DFT results

PBEsol gives the (101) surface of BaCo2As2 (space group I4/mmm) (3.7 Å film) a magnetic moment of 0.4 μB per atom. PBEsol predicts that the WFeCo$_2$P$_2$(100) surface (space group Pmn2$_1$, No. 31) (slab thickness = 3.6 Å) has a magnetic moment of 0.4 μB per atom.